{"formula": "ordered ZrTa0.25Nb0.75N2", "sg": "Amm2, No. 38", "case": "S substituting for N (S_{N}) (next to 3 Nb, 1 Ta and 2 Zr), substituted fraction x = 1/16", "xc": "DFT (r2SCAN)", "lattice parameter along the a axis [Å]": 5.604, "b-axis lattice constant [Å]": 6.198, "c [Å]": 10.74, "average distance from the dopant site to its 6 nearest neighbors [Å]": 2.413, "relative change in volume per atom [%]": 3.049}
{"formula": "K2PdS2", "sg": "Cmc21", "case": "(010) surface, 17.2 Å film", "xc": "hybrid DFT (HSE06)", "IP [eV]": 3.77}
{"formula": "intermetallic La3CoBi", "sg": "I4/mcm, No. 140", "xc": "DFT (r2SCAN)", "formation enthalpy [eV atom⁻¹]": -0.55}
{"formula": "Y15LuAs2P6Te8", "sg": "Cm, No. 8", "xc": "optB88-vdW", "DOS within ~0.4 eV of EF [states/eV per atom]": 0.370}
{"formula": "La5Pb3Se", "sg": "P63/mcm", "case": "neutral Xe interstitial, 36-atom cell, from the pure elements", "xc": "rVV10", "remark": "doubtful: it includes the strain energy of another functional's geometry", "E_f [eV]": 4.18}
{"formula": "ordered InP0.2As0.8 (100)", "sg": "Imm2, No. 44", "case": "film thickness 6.4 Å", "xc": "DFT (r2SCAN)", "electron affinity χ [eV]": 4.42}
{"formula": "La2RhSi3 (lanthanum rhodium silicide)", "sg": "P6/mmm, No. 191", "case": "neutral interstitial N atom (N_{i}), 24-atom supercell", "xc": "r²SCAN+SOC", "DOS within ~0.4 eV of EF [states/eV per atom]": 0.388}
{"formula": "Mg3CdZn2O6 (magnesium cadmium zinc oxide)", "sg": "P-4m2, No. 115", "case": "La substituting for Mg (La_{Mg}) (site 2 of 2), substituted fraction x = 1/12", "xc": "DFT (LDA)", "calculated largest eigenvalue gap in the neighborhood of the Fermi level [eV]": 0.859, "calculated gap between the highest occupied and lowest unoccupied levels [eV]": 0.000}